Bi₂Se₂S (space group R-3m, no. 166), (0001) face, outermost layer Se, subsurface Bi, from the bulk band edges by r2SCAN+rVV10 -> ionisation energy 5.7 eV
spinel Cr₂CoO₄ (space group Fd-3m, no. 227) by r2SCAN+U -> minimum Co–O interatomic distance 1.98 Å, minimum Cr–O interatomic distance 1.99 Å
ordered ZnTe₀.₅Se₀.₅ (space group R3m, no. 160), tellurium-on-zinc antisite defect, Wyckoff position 3a (0, 0, 0) by DD-RSH-CAM -> charge-state transition level (2+/+) referenced to the VBM 0.39 eV, charge-state transition level (2+/+) under the CBM 1.61 eV, charge-state transition level (+/0) referenced to the VBM 0.79 eV, charge-state transition level (+/0) under the CBM 1.20 eV, charge-state transition level (0/-) referenced to the VBM 1.35 eV, charge-state transition level (0/-) under the CBM 0.65 eV
Ni₂BiSr₅O₁₀ (space group I4/mmm, no. 139), (103) face, outermost layer O, subsurface Sr and, on the other side, outermost layer Ni, subsurface O by r2SCAN -> mean direction-averaged surface stress (tensile positive) 0.3 N/m